Calculated properties

At the r²SCAN+rVV10 level, strontium lanthanum telluride (SrLa₂Te₄) [No. 122] shows a heat of formation of -1.93 eV atom⁻¹.
At the r²SCAN+rVV10 level, CoS [F-43m] shows a shear modulus μ of 36 GPa and a modulus of elasticity of 93 GPa.
According to RPBE, the (210) face of Cu-Au compound CuAu₃ [No. 221] has a DFT-RPBE COOH adsorption energy of -0.25 eV.
According to r²SCAN, ytterbium iridium germanide (YbIr₂Ge₂) [No. 129] has a heat of formation of -0.75 eV atom⁻¹.
At the r²SCAN level, titanium niobium mercury boride (TiNbHgB₃) [No. 164] shows a net spin moment of 0.00 μB/atom.
According to r²SCAN+rVV10, MgCuAgSiTe₃Se [No. 7] has a V/N of 27.5 Å3/atom.
According to HSE06 (on a learned potential's structures, which DFT didn't relax again where its forces were small, with any size correction from that potential's own relaxations, and in HSE06's lattice), Na₂TeO₄ (sodium tellurate) [No. 55] (ion: Cu, by: interstitial, directions: 1) (remark: here with no correction for the supercell's size) has a HSE06-calculated migration energy Em of Cu_i along the easiest route of 0.55 eV.
At the r²SCAN level, magnesium zinc oxide (Mg₄Zn₃O₇) [No. 139] shows an electron effective mass in the lightest direction of 0.29 m0, a maximum directional electron effective mass of 0.33 m0, an interband spacing to the next-higher band at the electron band edge of 1.52 eV, a minimum interband spacing to the next-higher band over near-edge electron states of 1.14 eV, an energy separation between the CBM and the opposite-spin conduction band edge of 0.00 eV and a mh* along the lightest direction of 0.72 m0.
At the HSE level, Ta₂Ti₄Sr₄NaKN₁₂ [No. 129] shows a calculated energy gap of 1.34 eV.
At the HSE level, silver tantalum telluride (Ag₃TaTe₄) [No. 6] shows a calculated energy gap of 0.00 eV.
According to GGA-PBEsol, the (0001) face of Pt-Sn compound Pt₃Sn [No. 187] has a surface energy per unit area of 1.25 J/m².
At the r²SCAN level, lanthanum tin telluride (La₂SnTe) [No. 166] shows a shear modulus μ of 27 GPa and a modulus of elasticity of 69 GPa.
At the r²SCAN+rVV10 level, the (111) surface of KBa3SbTe2 [Cc] (remark: perhaps lowered by a distortion) shows a surface energy per unit area of 0.56 J/m².
At the r²SCAN level, iron cobalt germanide (FeCo₅Ge₂) [No. 123] shows a V/N of 11.4 Å3/atom.
At the HSE level, Rb2CaHgF6 [R3] shows a calculated minimum vertical gap between the valence and conduction bands of 5.25 eV and a calculated Eg^SOC of 5.10 eV.
At the r²SCAN level, Sc17Ti4Ta4C21 [P-1] shows a heat of formation of -0.72 eV atom⁻¹.
According to r²SCAN, the Ti-Ga-Sn compound Ti₁₅Ga₅Sn₄ [No. 63] has a V/N of 17.6 Å3/atom.
At the r²SCAN level, La₅RbO₅Te₃ [No. 129] shows a crystal density of 6.13 g/cm^3, a formation energy ΔEcp relative to the most competing phases of 41 meV per atom and a cohesive energy of 6.00 eV atom⁻¹.
At the r²SCAN level, the (101̄0) face of PbO (lead(II) oxide) [No. 148] shows a surface energy per unit area of 0.23 J/m².
At the HSE level, Na2InGaGe4N8 [Pc] shows a calculated energy gap of 2.95 eV.
At the r²SCAN level, Y5ON4 [I4/m] shows a V/N of 14.4 Å3/atom.
At the r²SCAN level, the Li-Cu-Al compound LiCuAl [No. 164] shows a V/N of 13.2 Å3/atom.
At the RPBE level, the Ga₂In₁₂MnMgLiAs₁₆ (111) surface [No. 42] (remark: relaxed again to a volume 8% larger than its try's) shows an adsorption energy of atomic hydrogen at the GGA-RPBE level of -0.75 eV, a DFT-RPBE OH adsorption energy of -0.33 eV and a relative adsorption energy Ead(H) − Ead(OH) at the RPBE level of -0.42 eV.
According to r²SCAN, the (101̄) face of indium hafnium sulfide (InHf₃S₆) [No. 12] (remark: on (10−1), next to Hf and S) has a kinetic barrier to dissociative adsorption of H₂ gas with the r2SCAN meta-GGA of 1.05 eV, an activation barrier Ea for H₂(ads) dissociation calculated with the r2SCAN functional of 1.19 eV, a DFT-r2SCAN transition-state energy for bond cleavage in H₂ of 1.05 eV and a dissociative chemisorption energy of H₂ with fragments on neighbouring sites at the r²SCAN level of 0.98 eV.